With r²SCAN, an upper bound, we obtain for Sr4Bi2O (I4mm) a stabilisation energy of the polar phase relative to the non-polar reference of 0.6 meV atom⁻¹ and a polarisation reversal barrier of 0.6 meV atom⁻¹.
Calculations on BiCdO3 (R3) with r²SCAN, an upper bound yield a stabilisation energy of the polar phase relative to the non-polar reference of 53.4 meV atom⁻¹.